DFT results

formula; space group; functional; volume [Å³ per atom]
Ba3Np2O7; I4/mmm; r2SCAN+U; 18.4
RbUOS2; P21/m; r2SCAN+rVV10; 26.5
Sc2TiO5; Pnma; DFT (r2SCAN); 11.1
La2Pd4AuSn3; P-4m2; DFT (r2SCAN); 22.4